| Compound | Case | Method | Remark | Result |
|---|---|---|---|---|
| gas-phase reaction Hf(MeCp)2(CH3)2 + SiF(OH)(OSiH3)2 → Hf(OSiF(OSiH3)2)(MeCp)(CH3)2 + MeCpH | second reactant: a molecular model of a silanol beside a fluoride; surface modeled: silica; MeCpH: 1-methylcyclopentadiene | PW6B95-D3(BJ)//ωB97X-D3(BJ) | not checked against measurements; part of the path wasn't followed, so the barrier may be higher | activation enthalpy at 298 K (from separated reactants, singlet path) 50.1 kJ/mol |
| gas-phase reaction CrCp2 + H2O → CrCp(OH) + CpH | - | CCSD(T)//PBE0-D3(BJ) | not checked against measurements; a ground state's spin is unsure; the program warned about an electronic state; the products need a change of spin; the barrier from the reactants' complex may be much higher | activation enthalpy at 298 K (one step, from separated reactants) 148.8 kJ/mol |
| gas-phase protolysis MoO2(acac)2 + HCOOH → MoO2(HCOO)(acac) + Hacac | Hacac: acetylacetone (enol), acac: acetylacetonate | PW6B95-D3(BJ)//ωB97X-D3(BJ) | the same calculation in ωB97M-V missed its lab check on activation energies; the saddle lies below the separated products | activation enthalpy at 298 K (from separated reactants, singlet path) -7.6 kJ/mol |
| gas-phase ligand exchange via proton transfer ReCl5 + HN(CH3)2 → Re(N(CH3)2)Cl4 + HCl | - | PW6B95-D3(BJ)//ωB97X-D3(BJ) | the same calculation in ωB97M-V missed its lab check on activation energies; strong spin-orbit coupling is left out | activation enthalpy at 298 K (from separated reactants, triplet path) 13.3 kJ/mol |
| gas-phase reaction AlCl3 + PH3 → Al(PH2)Cl2 + HCl | - | CCSD(T)//ωB97X-D3(BJ) | the same calculation in ωB97M-V missed its lab check on activation energies; the saddle lies below the separated products | activation enthalpy at 298 K (from separated reactants, singlet path) 95.5 kJ/mol |
| gas-phase abstraction from Ta(CH3O)5 by atomic oxygen to form Ta(CH3O)4(HCHO) and OH | - | PBE0-D3(BJ)//ωB97X-D3(BJ) | the same calculation in ωB97M-V missed its lab check on activation energies; the saddle lies below the separated products | activation enthalpy at 298 K (from separated reactants, triplet path) -62.0 kJ/mol |
| gas-phase protolysis Ni(CH2CHCH2)Cp + PH3 → Ni(PH2)Cp + CH3CHCH2 | - | r2SCAN-D4//ωB97X-D3(BJ) | the same calculation in ωB97M-V missed its lab check on activation energies | activation enthalpy at 298 K (from separated reactants, triplet path) 111.9 kJ/mol |
| gas-phase protolysis TiCpCl3 + HI → TiCpCl2I + HCl | - | r2SCAN-D4//ωB97X-D3(BJ) | the same calculation in ωB97M-V missed its lab check on activation energies | activation enthalpy at 298 K (from separated reactants, singlet path) 53.2 kJ/mol |
| gas-phase oxidative addition Ru(C2H5)Cp(CO) + HBr → RuH(C2H5)CpBr(CO) | - | PBE0-D3(BJ)//ωB97X-D3(BJ) | the same calculation in ωB97M-V missed its lab check on activation energies | activation enthalpy at 298 K (from separated reactants, singlet path) 23.9 kJ/mol |
| gas-phase reaction NbF5 + CH3SH → Nb(CH3S)F4 + HF | - | CCSD(T)//ωB97X-D3(BJ) | the same calculation in ωB97M-V missed its lab check on activation energies; the saddle lies below the separated products; its basis overbinds saddles with such heavy atoms, so the barrier is probably too low | activation enthalpy at 298 K (from separated reactants, singlet path) 31.7 kJ/mol |
| the gas-phase protolysis Pt(MeCp)(CH3)3 + PH3 → Pt(MeCp)(CH3)2(PH2) + CH4 | - | r2SCAN-D4//ωB97X-D3(BJ) | the same calculation in ωB97M-V missed its lab check on activation energies | activation enthalpy at 298 K (from separated reactants, singlet path) 130.4 kJ/mol |
| gas-phase ligand exchange MoH2(EtCp)2 + SiH2Cl2 → MoH(EtCp)2Cl + SiH3Cl | - | ωB97M-V//ωB97X-D3(BJ) | not checked against measurements | activation enthalpy at 298 K (from separated reactants, singlet path) 115.8 kJ/mol |
| gas-phase reaction HfI4 + CH3CH2OH → Hf(CH3CH2O)I3 + HI | - | PW6B95-D3(BJ)//ωB97X-D3(BJ) | the same calculation in ωB97M-V missed its lab check on activation energies | activation enthalpy at 298 K (from separated reactants, singlet path) -0.7 kJ/mol |
| homogeneous gas reaction in which MoBr4 oxidatively adds H2O to afford MoH(OH)Br4 | - | PBE0-D3(BJ)//ωB97X-D3(BJ) | the same calculation in ωB97M-V missed its lab check on activation energies; a lower saddle may exist | activation enthalpy at 298 K (from separated reactants, singlet path) 201.6 kJ/mol |
| the gas-phase protolysis Ti(CH3O)2F2 + CH3OH → Ti(CH3O)3F + HF | - | CCSD(T)//ωB97X-D3(BJ) | the same calculation in ωB97M-V missed its lab check on activation energies; the saddle lies below the separated products; its basis overbinds saddles with such heavy atoms, so the barrier is probably too low | activation enthalpy at 298 K (from separated reactants, singlet path) 9.5 kJ/mol |